MnGa2 (P4/mmm); r2SCAN; ΔH_f -0.16 eV per atom
CaGdHg2 (Fm-3m); r2SCAN+rVV10; ΔH_f -0.61 eV per atom
C6H3N2SBr (P-1); r2SCAN+rVV10; ΔH_f 0.12 eV per atom
CaCoIn5 (P4/mmm); r2SCAN; ΔH_f -0.23 eV per atom
CaPdSb (Pnma); r2SCAN+rVV10; ΔH_f -1.01 eV per atom
Sc2(SeO3)3 (P63/m); r2SCAN; ΔH_f -1.94 eV per atom; vs experiment: Sc2(SeO3)3 (amorphous): formation enthalpy = -660.91 kcal/mol, or -2.0471 eV/atom (298 K, solution calorimetry)
Ba6Re2ON6 (R-3); r2SCAN; ΔH_f -1.15 eV per atom
mitrofanovite Pt3Te4 (R-3m); rev-vdW-DF2; ΔH_f -0.36 eV per atom